DFT results

When polar orthorhombic (Pca21) HfO2 with Eu on 18.8% of the cation sites and compensating vacancies on 4.69% of the O sites (stress-free, one quasi-random Hf26Eu6O61 cell) is calculated with r2SCAN+rVV10 (remark: the polar phase is strongly distorted; a more distorted form of the stress-free polar phase is lower), the average Born effective charge of Eu is 4.04 e, the average Born effective charge of Hf is 5.12 e and the average Born effective charge of O is -2.58 e.